Computed values

When SrCaNbTiO6 (No. 47) is calculated with SevenNet-l3i5 (machine-learned potential) (remark: doubtful: the cell and its end members may not have kept one structure), the enthalpy of mixing ΔH_mix from the P4/mmm end members Sr2NbTiO6 and Ca2NbTiO6 is -0.190 meV/atom.